## AgCl2F2 (P4/mbm, #127)
r²SCAN+rVV10 results
energy above hull (E_hull): 78 meV/atom
atomization energy per atom: 2.32 eV atom⁻¹
D_calc: 3.97 g/cm3

## CaLa2IrO6 (P2_1/c, #14)
r²SCAN results
K/G: 2.92
compressional wave velocity: 5.53 km s⁻¹
sound velocity v_T (shear mode): 2.68 km s⁻¹
Debye-averaged speed of sound: 3.01 km s⁻¹
Θ_D: 374 K
minimum lattice thermal conductivity: 1.1 W/m-K